Calculated properties

atomic Cl adsorbed on α-cristobalite SiO2(101) with 4.9 single silanols per nm², θ = 0.61 nm⁻² by ωB97M-V//r²SCAN+rVV10 (remark: the same calculation in r2SCAN+rVV10 missed its lab check) -> adsorption energy E_ads (negative = exothermic) -0.21 eV, ΔE_ads relative to ½ Cl2(g) 1.04 eV